First-principles data

r2SCAN on HSE06 geometries gives a pair made of a P atom occupying a N lattice site and a Ca atom occupying a Ga lattice site in alpha-GaN (charge 0, spin 1/2, about C3v symmetry, nucleus: Ga with 4 N at 1.94 to 1.95 Å, 4.48 Å from the atom with the most spin, mean of 6 alike) (remark: the isotropic part lacks core polarization; in a test radical the isotropic part was over 25% off the all-electron value) a Fermi contact term for ⁶⁹Ga of -8.97 MHz and a b(⁶⁹Ga) (axial hf term, A∥ = a + 2b) of 1.23 MHz.

r2SCAN on HSE06 geometries gives C on O's site next to Ca on Ga's site in beta-Ga2O3 (C2/m) (charge 0, spin 1/2, on the O site with 3 Ga at a mean 1.91 Å and the Ga site with 6 O at a mean 2.00 Å, about C1 symmetry, nucleus: Ga with 5 O at 1.99 to 2.08 Å and 1 C at 2.06 Å, 2.06 Å from the atom with the most spin) (remark: the isotropic part lacks core polarization; in a test radical the isotropic part was over 25% off the all-electron value) a Fermi contact term for ⁶⁹Ga of -69.1 MHz and a b(⁶⁹Ga) (axial hf term, A∥ = a + 2b) of 5.63 MHz.